{"compound": "MgCd3Se4", "space_group": "P-43m", "method": "r²SCAN+rVV10", "calculated lowest direct bandgap [eV]": 1.55}
{"compound": "(011)-oriented LaCuTeS surface", "space_group": "#14", "method": "r²SCAN+rVV10", "surface formation energy [J m-2]": 0.7}
{"compound": "ScPdIn", "space_group": "#189", "method": "r2SCAN", "λL (clean limit) [nm]": 71, "clean-limit coherence length (r2SCAN, with any SOC correction) [nm]": 803, "r2SCAN λ⟨ω²⟩ with spin-orbit correction where applied [meV²]": 113, "logarithmic average phonon frequency ω_log in r2SCAN, including any spin-orbit correction [meV]": 11.9}
{"compound": "Y₂AgTe", "space_group": "#166", "system": "temperature: 300, mass of: Ag, mass: 40.0", "method": "Boltzmann equation in r²SCAN, with Ag's mass set to 40", "remark": "without scattering by electrons; metallic, and in good metals electrons carry most of the heat; the lattice part leaves out scattering by electrons, so may be too high", "κL along b at 300 K (r2SCAN, phonon BTE, modified mass for one element) [W/m·K]": 3.73, "lattice thermal conductivity along the c axis at 300 K (BTE, r2SCAN, one element's mass modified) [W/m·K]": 4.43}
{"compound": "Sc₄GeTe₃", "space_group": "#160", "system": "spin-orbit: if heavy", "method": "the bands' velocities (r²SCAN, with PBEsol's spin-orbit correction)", "Drude plasma frequency from r2SCAN, SOC-corrected where applicable [eV]": 2.72}
{"compound": "GaV₃O₉", "space_group": "#15", "method": "DD-r²SCANH with spin-orbit coupling", "calculated band gap [eV]": 5.1}
{"compound": "K₂CN₂", "space_group": "#12", "method": "HSE06", "calculated lowest direct bandgap [eV]": 4.67}
{"compound": "AgCd₂AlS₄", "space_group": "#121", "method": "HSE06", "calculated band gap [eV]": 2.5}